First-principles data

crystal, space group, case, method, remark, Ag 3d core-level binding energy shift relative to substitutional Ag on the Hf site in charge state -3 [eV]
ordered Hf0.5Zr0.5O2, Pc, "Ag atom occupying a Hf lattice site (Ag_Hf), polar orthorhombic phase, Hf and Zr in alternate (001) planes, charge -1, atom: Ag with 6 O at 2.02 to 2.58 Å, part of the defect", HSE06 ΔSCF on r2SCAN geometries, "such values missed their lab check, which had only other elements", 3.80